Computed values

Within r²SCAN, monoclinic GaPdSrZn (No. 8) is found to have a DOS near EF (about ±0.4 eV) of 0.424 states/eV per atom.

monoclinic NiV2 (No. 12) was studied in LDA, where its DOS near EF (about ±0.4 eV) equals 1.053 states/eV per atom.